Computed values

Calculations on ScF3 (100) [Pm-3m] contacted by CoAl (100) [Pm-3m], fit 3 with r2SCAN+rVV10 with HSE06 band edges (remark: this method failed a lab check: a barrier's change between two metals on one substrate) yield an n-type Schottky barrier of 2.84 eV and a p-type Schottky barrier of 5.95 eV. Calculations on Li2Te (111) [Fm-3m] contacted by Mo2C (010) [Pbcn] with r2SCAN+rVV10 with HSE06 band edges (remark: this method failed a lab check: a barrier's change between two metals on one substrate) yield an n-type Schottky barrier of 1.30 eV and a p-type Schottky barrier of 1.62 eV. Calculations on Fm-3m Ag(111) on F-43m GaSb(111)B, fit 2 with r2SCAN+rVV10 with HSE06 band edges (remark: this method failed a lab check: a barrier's change between two metals on one substrate) yield an n-type Schottky barrier of 0.422 eV and a p-type Schottky barrier of 0.192 eV. In the lab, Ag on GaSb shows a Schottky barrier for electrons of 0.45 eV (300 K, n-type, highest reported value). With r2SCAN+rVV10 with HSE06 band edges, we obtain for BaB2O4 (11-20) [R3c] contacted by Cu (110) [Fm-3m] (remark: this method failed a lab check: a barrier's change between two metals on one substrate) an n-type Schottky barrier of 2.33 eV and a p-type Schottky barrier of 4.39 eV. Calculations on Cmcm ScSi(001) on Fm-3m LiF(100) with r2SCAN+rVV10 with HSE06 band edges (remark: this method failed a lab check: a barrier's change between two metals on one substrate) yield an n-type Schottky barrier of 4.71 eV and a p-type Schottky barrier of 7.14 eV. With r2SCAN+rVV10 with HSE06 band edges, we obtain for Pnnm CuSe2(101) on Pm-3m PbTiO3(100) (remark: this method failed a lab check: a barrier's change between two metals on one substrate) an n-type Schottky barrier of 1.70 eV and a p-type Schottky barrier of 1.00 eV. Calculations on GeS (001) [Pnma] contacted by MnSb (10-10) [P63/mmc] with r2SCAN+rVV10 with HSE06 band edges (remark: this method failed a lab check: a barrier's change between two metals on one substrate) yield an n-type Schottky barrier of 1.27 eV and a p-type Schottky barrier of 0.418 eV. With r2SCAN+rVV10 with HSE06 band edges, we obtain for BAs (100) [F-43m] contacted by WSi2 (001) [I4/mmm] (remark: this method failed a lab check: a barrier's change between two metals on one substrate) an n-type Schottky barrier of 1.33 eV and a p-type Schottky barrier of 0.427 eV. With r2SCAN with HSE06 band edges, we obtain for the Co/BeTe (110) contact (remark: this method failed a lab check: a barrier's change between two contacts on one III–V crystal; this method failed a lab check: a barrier's change between two nitrides or other such compounds on Si or Ge) an n-type Schottky barrier of 1.61 eV and a p-type Schottky barrier of 0.797 eV. With r2SCAN+rVV10 with HSE06 band edges, we obtain for HfSiO4 (100) covered by Ir (001) an n-type Schottky barrier of 3.13 eV. Calculations on GeO2 (110) [P42/mnm] contacted by Fe (110) [Im-3m], fit 2 with r2SCAN+rVV10 with HSE06 band edges (remark: this method failed a lab check: a barrier's change between two metals on one substrate) yield an n-type Schottky barrier of 0.519 eV and a p-type Schottky barrier of 3.23 eV. With r2SCAN+rVV10 with HSE06 band edges, we obtain for monolayer TiS3 contacted by Ta2Se (remark: this method failed a lab check: a barrier's change between two contacts, against spectra) an n-type Schottky barrier of 0.235 eV and a p-type Schottky barrier of 0.880 eV. Calculations on W(110) on MgO(001) (rock salt structure) with r2SCAN+rVV10 with HSE06 band edges yield an n-type Schottky barrier of 3.25 eV. With r2SCAN+rVV10 with HSE06 band edges, we obtain for Cmcm CaAg(111) on F-43m AlSb(110) (remark: this method failed a lab check: a barrier's change between two metals on one substrate) an n-type Schottky barrier of 0.779 eV and a p-type Schottky barrier of 0.775 eV. Calculations on CaF2 (110) covered by La (111) with r2SCAN+rVV10 with HSE06 band edges yield an n-type Schottky barrier of 2.23 eV. With r2SCAN+rVV10 with HSE06 band edges, we obtain for Fm-3m Pd(100) on C2/m Ga2O3(100), fit 2 (remark: this method failed a lab check: a barrier's change between two metals on one substrate) an n-type Schottky barrier of 0.733 eV and a p-type Schottky barrier of 3.43 eV. When Pd on Ga2O3 (β) is measured, the Schottky barrier for electrons is 1.29 eV (single crystal, (010) face, 300 K, I-V). Calculations on IrO2 on Si(001) with r2SCAN with HSE06 band edges (remark: this method failed a lab check: a barrier's change between two nitrides or other such compounds on Si or Ge) yield an n-type Schottky barrier of 0.584 eV and a p-type Schottky barrier of 0.535 eV. With r2SCAN+rVV10 with HSE06 band edges, we obtain for PbClF (001) [P4/nmm] contacted by Ti (10-10) [P63/mmc] (remark: this method failed a lab check: a barrier's change between two metals on one substrate) an n-type Schottky barrier of 1.36 eV and a p-type Schottky barrier of 2.92 eV. Calculations on ZnF2 (100) [P42/mnm] contacted by TaB2 (10-12) [P6/mmm] with r2SCAN+rVV10 with HSE06 band edges (remark: this method failed a lab check: a barrier's change between two metals on one substrate) yield an n-type Schottky barrier of 0.962 eV and a p-type Schottky barrier of 5.19 eV. Calculations on monolayer MoS2 contacted by TaS2 with r2SCAN+rVV10 with HSE06 band edges (remark: this method failed a lab check: a barrier's change between two contacts, against spectra) yield an n-type Schottky barrier of 1.72 eV and a p-type Schottky barrier of 0.362 eV. Calculations on ZnS (0001)A [P63mc] [4H polytype] contacted by Co2MnSi (111) [Fm-3m] with r2SCAN+rVV10 with HSE06 band edges (remark: this method failed a lab check: a barrier's change between two metals on one substrate) yield an n-type Schottky barrier of 1.02 eV and a p-type Schottky barrier of 2.42 eV. With r2SCAN+rVV10 with HSE06 band edges, we obtain for NaBr (100) [Fm-3m] contacted by Pt (100) [Fm-3m] (remark: this method failed a lab check: a barrier's change between two metals on one substrate) an n-type Schottky barrier of 2.14 eV and a p-type Schottky barrier of 3.19 eV. With r2SCAN+rVV10 with HSE06 band edges, we obtain for I4/mmm In(101) on P42/mnm GeO2(100), fit 2 (remark: this method failed a lab check: a barrier's change between two metals on one substrate) an n-type Schottky barrier of -0.324 eV and a p-type Schottky barrier of 4.07 eV. Calculations on the CoSi/InAs (100) contact with r2SCAN with HSE06 band edges (remark: this method failed a lab check: a barrier's change between two contacts on one III–V crystal; this method failed a lab check: a barrier's change between two nitrides or other such compounds on Si or Ge) yield an n-type Schottky barrier of -0.321 eV and a p-type Schottky barrier of 0.571 eV.